Si(100)-(2×1), with one Cl on each dimer atom, etch step Cl2(g) → Cl (near the surface, with no covalent bond to it) + Cl (on a further Si), with none of the surface's bonds parted (the first reaction of Cl2 near the Si-Ge back bond of (*Ge)SiCl3; once the site has reacted with 2 Cl2; Ge in place of two of the site's Si neighbours), 1.18 nm² cell by r2SCAN+rVV10 (remark: includes the strain of a crowded layer; the product is barely a minimum) => ΔZPE of reaction (separated reactants → product) 0.01 eV
β-Si$_{3}$N$_{4}$(0001) substrate with reactive-site densities of 6.0 NH$_{2}$/nm² and 6.0 NH/nm², reaction N-H* + B2H6 → N-B2H5* + H2 (first ligand exchange), 1.50 nm² supercell by r2SCAN+rVV10 (remark: other bonds change too) => zero-point energy correction to the reaction energy from the separated reactants to the separated products -0.18 eV
otherwise chlorine-covered silicon (001)-(2×1) surface, reaction GeCl2(g) → GeCl2* (addition to dangling bonds; the Ge atom bridges the two sites) at the two atoms of one dimer (bare Ge and bare Ge), 2.36 nm² supercell by r2SCAN+rVV10 => ΔZPE of reaction (separated reactants → product) 0.05 eV
a-SiO$_{2}$ with 4.1 Si-CH$_{3}$ groups/nm², etch step (*O)3Si(CH3) + HF(g) + H2O(g) → (*O)3SiF + CH4(g) + H2O(g) (HF replacing CH3, with H2O as the proton's relay), Si site, reactant r(Si-O) = 1.61, 1.64, 1.66 Å and r(Si-C) = 1.84 Å, rupture of the 1.84 Å bond, A$_{cell}$ = 1.45 nm² by r2SCAN+rVV10 (remark: may include the release of crowding strain; one patch of a glass that a learned potential made; one site of one small amorphous model) => zero-point energy correction to the reaction energy from separated reactants to separated products 0.04 eV
Ir(111) at a terrace loading of 3.9 F/nm², etch step *IrF4 + *F → IrF5(g) (the Ir is an adatom, and takes F from the terrace), 1.02 nm² supercell by r2SCAN+rVV10 (remark: the open-shell product is less sure) => ΔE$_{ZPE}$ for the reaction to the separated products -0.02 eV
bare Ru(0001), reaction Cu(acac)2 → Cu(acac)* + acac* (dissociative adsorption), 1.01 nm² cell by r2SCAN+rVV10 => ΔZPE of reaction (separated reactants → product) -0.06 eV
bare (0001) surface of α-Al$_{2}$O$_{3}$, ligand transfer O* + Hhfac → O-H* + hfac*, which hands hfac to a top Al atom (originally bonded to 3 O), 1.37 nm² supercell by r2SCAN+rVV10 => ΔZPE of reaction (separated reactants → product) 0.00 eV
surface-chlorinated monoclinic HfO$_{2}$($\bar{1}$11) (Cl coverage: 9.2 atoms/nm²), ligand transfer Cl* + Sn(acac)2 → acac* + SnCl(acac), which hands acac to a top Hf atom (originally bonded to 4 O and 3 Cl), 1.31 nm² supercell by r2SCAN+rVV10 (remark: a far lower form of the product probably exists; includes the strain of a crowded layer) => zero-point energy correction to the reaction energy, from separated reactants to separated products -0.01 eV
pristine wurtzite ZnO(10$\bar{1}$0), etch step *Zn + *OH + HCl(g) → *Zn-Cl + H2O(g) (HCl turning OH into H2O; once the site has reacted with 1 HCl), cell area 1.34 nm² by r2SCAN+rVV10 => zero-point energy correction to the reaction energy from separated reactants to separated products 0.04 eV
(110)-oriented RuAl with a clean surface, etch step HCl(g) → Cl (on 2 Ru) + H (on 2 Ru) (HCl breaking its H-Cl bond), 1.00 nm² supercell by r2SCAN+rVV10 (remark: a state may be no true minimum; r2SCAN+rVV10's magnetism here may be an artefact) => ΔZPE of reaction (separated reactants → product) -0.01 eV
fluorinated (010)-oriented beta-phase Ga$_{2}$O$_{3}$, fluorine areal density 11.6×10¹⁴ cm⁻², ligand transfer F* + HI → I* + HF, which hands I to a top Ga atom (originally bonded to 3 F and 2 O), 1.37 nm² supercell by r2SCAN+rVV10 (remark: the ligand ends on another atom; the surface is metastable, as it has a lower form) => zero-point energy correction to the reaction energy, from separated reactants to separated products 0.06 eV
Mo(110) at a terrace loading of 0.9 F/nm², etch step *MoOF2 + *F → MoOF3(g) (the Mo is an adatom, and takes F from the terrace), 1.12 nm² supercell by r2SCAN+rVV10 (remark: a structure isn't fully relaxed; the open-shell product is less sure) => ΔE$_{ZPE}$ for the reaction to the separated products -0.03 eV
otherwise H-covered 4H-SiC(0001), reaction Br* + H* → HBr(g) (recombinative desorption) at two neighbouring top atoms (Si-Br and Si-H), 0.98 nm² cell by r2SCAN+rVV10 => zero-point correction to the reaction energy (to the separated products) -0.12 eV
(10$\bar{1}$0)-oriented GaN with a clean surface, etch step *GaCl + Cl2(g) → *GaCl-Cl + Cl (on 1 N) (Cl2 splitting its Cl-Cl bond; once the site has reacted with 1 Cl2), 0.99 nm² supercell by r2SCAN+rVV10 (remark: other bonds change too; the product is barely a minimum; the product isn't quite the equation's) => ΔZPE of reaction (separated reactants → product) 0.03 eV
BPSG dielectric containing three boron and two phosphorus atoms per 14 silicon atoms (represented by Si$_{28}$B$_{6}$P$_{4}$O$_{75}$), reaction B-O + H2O → B-OH + H-O of one molecule with one B-O bond, at one 1.36 Å bond selected for low product energy, attacked B coordinated by 3 O, leaving O by 1 B and 1 Si, B–O–Si angle 149° by r2SCAN+rVV10 (remark: the glass is a bond-switching model; other bonds change too) => zero-point energy correction to the reaction energy (relative to the free gas and the empty glass) 0.12 eV